Simulation summary

compound, symmetry, functional, remark, mixing energy relative to KLiZnTe2 and KLiMgTe2 in the P3m1 structure [meV per atom]
ZnMgLi2K2Te4, Cm, HSE06, doubtful: it includes the strain energy of another functional's geometry, 1.669